DFT results

We ran ωB97M-V//r2SCAN+rVV10 on PCl3 adsorbed on silicon (100)-(2×1) terminated with one H per dimer atom (coverage 0.85 per nm², reacted: split into PCl2 (on Si) and Cl (on Si), 1 P-Cl bond opened) (remark: not checked against measurements; other products may be lower) and found that its reactive adsorption energy from the gas (negative if exothermic) is -1.17 eV.